Computed values

At the HSE06 level, the point defect H_F (next to 2 Ni and 1 Zn) in F8Ni2SrZn (space group Cmmm, #65) (site fraction 1/32) shows a substitution energy of 4.27 eV.
At the RS-DDH level, the neutral point defect Cl_Br (site 1 of 2) in BrCl3Sb (space group P1, #1) (cell size N_atoms = 30) shows a computed gap between filled and empty levels of 3.406 eV.
At the r2SCAN+SOC level, a neutral W vacancy (site 4 of 4) in W7MoN8 (space group P2) (32-atom cell, from the pure elements) (remark: doubtful: it includes the strain energy of another functional's geometry) shows a formation energy of -2.86 eV.
According to MS-PBEl, the (001) surface of Sr2CaAu (space group Pnma) (10.7 Å film) has a density of states within about 0.2 eV of the Fermi level of 0.893 states/eV per atom.
According to r2SCAN+D3(BJ)-ATM, the (11-20) surface of YAlCO (space group R-3m) (8.6 Å film) has a surface energy of 2.05 J/m².
At the HSE06 level, the point defect P_S (site 2 of 3) in enargite AsCu3S4 (site fraction 1/16) (remark: doubtful: it includes the strain energy of another functional's geometry) shows a substitution energy of 1.52 eV.
According to PBEsol, the (100) Mg2ScZn surface (space group I4/mmm, #139) (thickness t = 4.5 Å) has a computed band gap of 0.00 eV.
According to PBEsol, the point defect In_Au (site 1 of 3) in Au4Ga3La2Si (space group C222, #21) (site fraction 1/12) (remark: doubtful: it relaxed to a cell whose proportions differ from the given one's by over 8%) has a density of states within about 0.4 eV of the Fermi level of 0.460 states/eV per atom.
According to r2SCAN, the (11-20) manganese antimonate surface (space group P-31m, #162) (thickness t = 5.2 Å) (remark: doubtful: the cell's symmetry or starting geometry may have kept it from a lower structure) has a mean distance to the nearest neighbour of 1.901 Å, a distance between the film's outermost nuclei of 4.702 Å and a shortest distance between two atoms of 1.772 Å.
According to r2SCAN, the point defect Sn_Rh in Rh3V (space group Pm-3m, #221) (site fraction 1/24) has a lattice constant a of 3.793 Å, a mean distance from the doped site to its 12 nearest neighbours of 2.757 Å and a change in volume per atom of 1.546 %.
At the HSE06 level, CoIr2Sc3Sn3 (space group P-62m, #189) shows a density of states within about 0.4 eV of the Fermi level of 0.286 states/eV per atom, a spin polarisation near the Fermi level of -11.50 % and a largest spin moment on one atom of 1.234 μB.
According to PBEsol, MgN3Zr2 (space group Pnma, #62) has a formation energy of -1.67 eV per atom.
According to PET-OMat-S (machine-learned potential), TiNiGe (space group P-62m) has a shear modulus (Hill average) of 70.51 GPa, a Young's modulus (Hill average) of 183.4 GPa, an elastic constant C11 of 235.7 GPa, an elastic constant C12 of 101.6 GPa, an elastic constant C13 of 124.4 GPa and an elastic constant C33 of 204.9 GPa.
At the r2SCAN level, the point defect Mo_Fe (site 1 of 2) in Fe4MnNi15 (space group P4/mmm, #123) (12.5% Mo doping) shows a density of states within about 0.4 eV of the Fermi level of 0.607 states/eV per atom, a spin polarisation near the Fermi level of -38.67 %, a net spin moment of the cell of 49.46 μB and a largest spin moment on one atom of 3.730 μB.
At the PET-OMat-S (machine-learned potential) level, CoNi2Si4W2 (space group Imm2, #44) shows a formation energy of -0.06 eV per atom.
According to PBEsol, the (100) GeK2MgS4 surface (space group C2, #5) (thickness t = 3.5 Å) has an ionization potential of 5.57 eV.
According to r2SCAN, the (110) BaScZn2 surface (space group P4/mmm, #123) (thickness t = 7.5 Å) has a density of states within about 0.2 eV of the Fermi level of 0.945 states/eV per atom.
At the HSE06 level, the (110) surface of LuCrO4 (space group I41/amd) (7.4 Å film) shows a spin polarisation near the Fermi level of 100 % and a largest spin moment on one atom of 1.607 μB.
As measured, Mo2RuSe4 (Chevrel phase, R-3) has a band gap of 1.3 eV. According to TM, Mo2RuSe4 (space group P-1, #2) has a computed widest gap near the Fermi level of 0.551 eV and a computed gap between filled and empty levels of 0.551 eV.
According to PBEsol, the point defect Sb_Ge in GeO8TiZr2 (space group I-4, #82) (site fraction 1/4) has a net spin moment of the cell of 1 μB and a largest spin moment on one atom of 0.161 μB.
At the PBEsol+DMFT level, the (001) Cr2NiS4 surface (space group C2/m, #12) (thickness t = 5.1 Å) shows a computed band gap of 0.00 eV.
According to LDA, the (100) surface of CaMgBi (space group I4/mmm) (9.0 Å film) has a density of states within about 0.2 eV of the Fermi level of 0.378 states/eV per atom.
At the vdW-DF2 level, HfFe2B2 (space group I4/mmm) shows a density of states within about 0.4 eV of the Fermi level of 0.604 states/eV per atom and a largest spin moment on one atom of 1.549 μB.
According to r2SCAN, As4V (space group C2/c, #15) has a computed band gap of 0.00 eV.